Calculated properties

- PbCdSnTe₃(010) surface (space group Imm2), 12.6 Å film: HSE (remark: doubtful: it includes the strain energy of another functional's geometry) surface energy 0.1 J/m²
- ZrTiMo2C4 (space group C2/m), (010) surface, 7.7 Å film: DFT-LDA work function 4.1 eV
- Mn₂AlSi(110) surface (space group P4/mmm), 4.1 Å film: r2SCAN+rVV10 work function 4.6 eV
- YAuSi (space group P6₃mc): HSE (remark: doubtful: it includes the strain energy of another functional's geometry) formation energy -0.9 eV per atom